At the HSE06 level, a (110)-oriented surface of Mg-Pd-Ag compound MgPd₅Ag₄ [P4/mmm] (4.5 Å film) shows a workfunction of 4.64 eV.

At the r2SCAN level, a (11-20)-oriented surface of Y-Pd-Cu-Zn compound Y₄PdCu₂Zn [R-3m] (9.8 Å film) shows a workfunction of 3.31 eV.